Simulation summary

crystal  system  theory  remark  result
fcc Ir(111)/O (15.6 atoms/nm²)/fcc Ir(111) interface  bottom to top, close-packed rows parallel, leads twinned  DFT (r2SCAN)  an idealized interface; a lower structure may exist  net Bader charge of the O normalized to interface area -13.2 e/nm²
90° (011) domain wall with head-to-tail polarization in ferroelectric Pca2_1 Hf0.75Zr0.25O2  a twin that exchanges b and c, by the operation (a,c,-b), cations ordered with one Zr in each 12-atom cell  HSE06 on r²SCAN+rVV10 geometries  not checked against measurements; the cell's two walls differ  domain wall energy per unit area 563.9 mJ/m²; DW motion barrier for a uniform one-step displacement of the whole wall, O confined to its cation tetrahedron 119.1 mJ/m²
α-cristobalite SiO2(101) with 4.9 single silanols per nm²  etch step (*O)Si(CH3)3 + HF(g) + NH3(g) → *OH + NH3(g) + SiF(CH3)3(g) (HF breaking the last Si-O back bond, with NH3 as the proton's relay), 1.63 nm² cell  r²SCAN+rVV10  this method missed its lab check on barriers; a higher saddle may lie on the way; a lower path may exist; other bonds change too; the saddle covers only a later part of the step  activation barrier relative to the adsorbed reactants 1.22 eV; TS energy relative to isolated reactants -0.41 eV; overall activation energy (maximum energy rise from any state to any later state, desorption included) 1.56 eV
Ge(001)-(2×1)-Cl surface  reaction C (second layer) + Ge (top layer) → C (top layer) + Ge (second layer) (direct exchange between the top two layers; the two bonded atoms swap places directly, with no adatom or vacancy to help), lateral cell area of 2.56 nm²  transition-state theory on HSE06-D3(BJ)//r²SCAN+rVV10  not checked against measurements  log10 of the rate coefficient for crossing the barrier, in s⁻¹, at 300 °C -10.2; log10 of the rate coefficient for crossing the barrier, in s⁻¹, at 400 °C -6.7; log10 of the rate coefficient for crossing the barrier, in s⁻¹, at 500 °C -4.1
(Ca, Si)-codoped w-Al0.75Sc0.25N with Ca on 2.08% and Si on 2.08% of cation sites  fully relaxed, single Al34Sc12SiCaN48 SQS, single domain  r²SCAN+rVV10  not checked against measurements  piezoelectric tensor component e33 2.15 C/m2; piezoelectric tensor component e31 -0.68 C/m2; piezoelectric tensor component e15 -0.31 C/m2; e31,f piezoelectric coefficient of a substrate-clamped film -1.78 C/m2
Na/Ga co-substituted ZnO in the layered hexagonal phase, kept flat, with cation-site fractions of 25% and 25%, respectively  zero stress, one Zn24Na12Ga12O48 special quasirandom structure (SQS)  DFT-PBEsol  not checked against measurements  unit-cell dimension a 3.527 Å; c lattice parameter 4.376 Å
lone Mo adatom on the Ag-alloyed Ta(110) surface, with Ag in 25% of top-layer sites  -  transition-state theory on RPBE with r²SCAN+rVV10's prefactor  not checked against measurements; the added element's arrangement is assumed; the prefactor is assumed, and may be tenfold off  surface exchange rate per path for the adatom at 25 °C 210000 s⁻¹; surface exchange rate per path for the adatom at 100 °C 6.7e+06 s⁻¹; surface exchange rate per path for the adatom at 250 °C 3.5e+08 s⁻¹; surface exchange rate per path for the adatom at 400 °C 3.2e+09 s⁻¹
amorphous In-Ga-Zn-O (In:Ga:Zn = 2:1:1)  Zn atom (bonded to 6 O at 1.95 to 2.44 Å), sample 2, generated by quenching, no defect introduced  r²SCAN with semicore states  such values missed their lab check; a learned potential made the glass  C_Q(⁶⁷Zn) -27.4 MHz